First-principles data

Task: estimate the PBEsol result for Hf2TiMoSi2 (P2_1/m, monoclinic).
Answer: bulk modulus 173 GPa

Task: estimate the HISS result for the (100) surface of BeAg2SnS4 (I-4) (11.3 Å film).
Answer: electron affinity 3.47 eV

Task: estimate the HSE06 result for monoclinic aluminum orthoniobate (C2/m, monoclinic).
Answer: volume 11.7 Å³/atom

Task: estimate the HSE06 result for the (110) surface of PtNi4 (I4/m) (8.0 Å film).
Answer: calculated band gap 0.00 eV

Q: What does vdW-DF-C09 give for the (100) surface of Pt5Ag (Cmmm) (7.9 Å film)?
A: The work function is 5.48 eV.

Task: estimate the r2SCAN result for the neutral point defect He_i in Y4Zn3In (R-3m, rhombohedral) (32-atom cell, chemical potentials of the pure elements).
Answer: formation energy 1.97 eV

Q: What does PBEsol give for Fe5Co3Pd2 (P4/mmm, tetragonal) (remark: without LO-TO splitting)?
A: The highest zone-center phonon is 282 cm-1.

Q: What does r2SCAN give for the point defect Ti_Sn in Zr3SnN (Cmcm, orthorhombic) (1 out of 6)?
A: The lattice constant a is 3.385 Å, the lattice constant b is 11.96 Å, the lattice constant c is 9.063 Å, the mean distance from the doped site to its 8 nearest neighbours is 2.963 Å and the change in volume per atom is -0.206 %.

Q: What does OFR2 give for the (100) face of Ag2In2Sn (P4/mbm, tetragonal) (16.4 Å slab)?
A: The work function is 4.08 eV.

Task: estimate the r2SCAN result for the neutral point defect V_P (site 3 of 6) in In6AlP6Sb (R3m, rhombohedral) (cell size N_atoms = 42).
Answer: mean outward shift of the defect site's first shell of neighbours -0.411 Å and largest shift of a host atom 2.137 Å

Q: What does rVV10 give for the point defect Hg_Al in InAlTe3 (R3m, rhombohedral) (1 out of 7) (remark: doubtful: the result may have an error that comes from the set-up or the analysis)?
A: The density of states within about 0.4 eV of the Fermi level is 0.366 states/eV per atom.

Task: estimate the r2SCAN result for a (10-10) film of Mg6La2Ge3 (about 7 Å thick (on the ordered crystal's own axes)).
Answer: density of states within about 0.2 eV of the Fermi level 0.347 states/eV per atom

Task: estimate the r2SCAN+rVV10 result for the (001) face of LuNiAl2 (Cmcm, orthorhombic) (10.2 Å slab).
Answer: surface energy 2.17 J/m2

Task: estimate the PBEsol result for the (11-20) face of ordered AlP0.5As0.5 (P-6m2, hexagonal) (7.3 Å slab).
Answer: surface energy 0.68 J/m2

Q: What does PBEsol give for the neutral point defect Li_i in Fr2KAgF6 (Fm-3m, cubic) (30-atom cell, chemical potentials of the pure elements)?
A: The formation energy is -3.58 eV.

Q: What does vdW-DF2 give for V7Co6 (R-3m, rhombohedral) (remark: doubtful: it includes the strain energy of another functional's geometry)?
A: The formation energy is -0.12 eV/atom.